Simulation summary

## LiWSbO6 (space group Pbcn), (130) surface, terminated by a half layer of O, with a half layer of O and O beneath
r2SCAN meta-GGA results
outward relaxation of surface O atoms relative to the slab center: 0.11 Å

## AgZnAsO4 (space group I-4), Si on As's site
HSE06 hybrid DFT results
remark: further charges may be stable
(0/−) thermodynamic transition level above the valence band edge: 0.80 eV
(0/−) thermodynamic transition level below the conduction band edge: 2.01 eV

## orthorhombic CoSe2 (space group Pnnm), (010) surface, Se-terminated, with Co beneath
r2SCAN meta-GGA results
work function: 4.88 eV

## Dy2O3 (space group P-3m1), interstitial Dy, in the growth that favours it most
r2SCAN with HSE06 band edges results
formation energy (EF = Eg/2): 1.46 eV

## MgCd4Te5 (space group R3m), Cd_Te center, at (0, 0, 0.75), Wyckoff 3a
HSE06 hybrid DFT results
remark: further charges may be stable
(2+/0) thermodynamic transition level above the valence band edge: 1.07 eV
(2+/0) thermodynamic transition level below the conduction band edge: 0.71 eV
(0/−) thermodynamic transition level above the valence band edge: 1.73 eV
(0/−) thermodynamic transition level below the conduction band edge: 0.05 eV

## Ag2CdSiS4 (space group Pmn21), F on S's site, site 2a at 0 0.39 0.87
r2SCAN with HSE06 band edges results
(+/−) thermodynamic transition level above the valence band edge: 1.57 eV
(+/−) thermodynamic transition level below the conduction band edge: 0.63 eV

## Mg2ZnS3 (space group Cc), F_S center, 4a site, fractional coordinates 0.38, 0.24, 0.62, growth limit where the defect forms most readily
r2SCAN with HSE06 band edges results
formation energy (charge +1, Fermi level at VBM): -1.00 eV
formation energy (charge 0, Fermi level at VBM): 2.27 eV
formation energy (charge -1, Fermi level at VBM): 5.55 eV

## Ti5TaC4 (space group C2/m), (20-1) surface, terminated by a half layer of Ti, with Ti and 2 C beneath
r2SCAN meta-GGA results
surface energy: 2.97 J m⁻²